Computed values

gaseous GaMeF, name: fluoro(methyl)gallium by G0W0@ωB97X-D3(BJ)//ωB97X-D3(BJ) (remark: not checked against measurements) -> vertical ionization energy from occupied level 1 (counted from the HOMO, degenerate levels as one) 8.4 eV, vertical ionization energy from occupied level 2 (counted from the HOMO, degenerate levels as one) 11.6 eV, vertical ionization energy from occupied level 3 (counted from the HOMO, degenerate levels as one) 12.5 eV, vertical ionization energy from occupied level 4 (counted from the HOMO, degenerate levels as one) 13.5 eV, vertical ionization energy from occupied level 5 (counted from the HOMO, degenerate levels as one) 13.7 eV, vertical ionization energy from occupied level 6 (counted from the HOMO, degenerate levels as one) 14.6 eV
gaseous TaClBr, name: bromochlorotantalum by G0W0@ωB97X-D3(BJ)//ωB97X-D3(BJ) (remark: not checked against measurements; a ground state's spin is unsure) -> vertical ionization energy from occupied level 1 (counted from the HOMO, degenerate levels as one) 8.0 eV, vertical ionization energy from occupied level 2 (counted from the HOMO, degenerate levels as one) 9.0 eV, vertical ionization energy from occupied level 3 (counted from the HOMO, degenerate levels as one) 11.4 eV, vertical ionization energy from occupied level 4 (counted from the HOMO, degenerate levels as one) 11.9 eV, vertical ionization energy from occupied level 5 (counted from the HOMO, degenerate levels as one) 12.5 eV, vertical ionization energy from occupied level 6 (counted from the HOMO, degenerate levels as one) 14.0 eV
gaseous Mo(C2H4)(CO)5, name: pentacarbonyl(ethylene)molybdenum by G0W0@ωB97X-D3(BJ)//ωB97X-D3(BJ) (remark: not checked against measurements) -> vertical ionization energy from occupied level 1 (counted from the HOMO, degenerate levels as one) 7.8 eV, vertical ionization energy from occupied level 2 (counted from the HOMO, degenerate levels as one) 8.1 eV, vertical ionization energy from occupied level 3 (counted from the HOMO, degenerate levels as one) 11.0 eV, vertical ionization energy from occupied level 4 (counted from the HOMO, degenerate levels as one) 13.5 eV, vertical ionization energy from occupied level 5 (counted from the HOMO, degenerate levels as one) 13.6 eV, vertical ionization energy from occupied level 6 (counted from the HOMO, degenerate levels as one) 14.4 eV
gaseous MoO, name: molybdenum monoxide by G0W0@ωB97X-D3(BJ)//ωB97X-D3(BJ) (remark: not checked against measurements) -> vertical ionization energy from occupied level 1 (counted from the HOMO, degenerate levels as one) 7.4 eV, vertical ionization energy from occupied level 2 (counted from the HOMO, degenerate levels as one) 8.0 eV, vertical ionization energy from occupied level 3 (counted from the HOMO, degenerate levels as one) 9.6 eV, vertical ionization energy from occupied level 4 (counted from the HOMO, degenerate levels as one) 11.8 eV, vertical ionization energy from occupied level 5 (counted from the HOMO, degenerate levels as one) 12.4 eV, vertical ionization energy from occupied level 6 (counted from the HOMO, degenerate levels as one) 12.4 eV
gaseous Ti(NMe2)2, name: bis(dimethylamido)titanium by G0W0@ωB97X-D3(BJ)//ωB97X-D3(BJ) (remark: not checked against measurements) -> vertical ionization energy from occupied level 1 (counted from the HOMO, degenerate levels as one) 6.0 eV, vertical ionization energy from occupied level 2 (counted from the HOMO, degenerate levels as one) 6.6 eV, vertical ionization energy from occupied level 3 (counted from the HOMO, degenerate levels as one) 7.9 eV, vertical ionization energy from occupied level 4 (counted from the HOMO, degenerate levels as one) 8.2 eV, vertical ionization energy from occupied level 5 (counted from the HOMO, degenerate levels as one) 10.7 eV, vertical ionization energy from occupied level 6 (counted from the HOMO, degenerate levels as one) 10.8 eV
gaseous Al(OAc), name: (acetato)aluminium by G0W0@ωB97X-D3(BJ)//ωB97X-D3(BJ) -> vertical ionization energy from occupied level 1 (counted from the HOMO, degenerate levels as one) 8.3 eV
gaseous CrCp(OH), name: (cyclopentadienyl)(hydroxo)chromium by G0W0@ωB97X-D3(BJ)//ωB97X-D3(BJ) (remark: not checked against measurements) -> vertical ionization energy from occupied level 1 (counted from the HOMO, degenerate levels as one) 7.1 eV, vertical ionization energy from occupied level 2 (counted from the HOMO, degenerate levels as one) 8.2 eV, vertical ionization energy from occupied level 3 (counted from the HOMO, degenerate levels as one) 9.2 eV, vertical ionization energy from occupied level 4 (counted from the HOMO, degenerate levels as one) 9.3 eV, vertical ionization energy from occupied level 5 (counted from the HOMO, degenerate levels as one) 9.4 eV, vertical ionization energy from occupied level 6 (counted from the HOMO, degenerate levels as one) 10.1 eV
gaseous RuOBr3, name: tribromooxoruthenium by G0W0@ωB97X-D3(BJ)//ωB97X-D3(BJ) (remark: not checked against measurements) -> vertical ionization energy from occupied level 1 (counted from the HOMO, degenerate levels as one) 9.6 eV, vertical ionization energy from occupied level 2 (counted from the HOMO, degenerate levels as one) 9.9 eV, vertical ionization energy from occupied level 3 (counted from the HOMO, degenerate levels as one) 10.5 eV, vertical ionization energy from occupied level 4 (counted from the HOMO, degenerate levels as one) 10.7 eV, vertical ionization energy from occupied level 5 (counted from the HOMO, degenerate levels as one) 10.8 eV, vertical ionization energy from occupied level 6 (counted from the HOMO, degenerate levels as one) 11.1 eV